DFT results

Q: What does DFT (r2SCAN) give for GaAlN2 (P3m1) (remark: doubtful: it includes the strain energy of another functional's geometry)?
A: The energy relative to the Pmn21 structure is 4.67 meV/atom.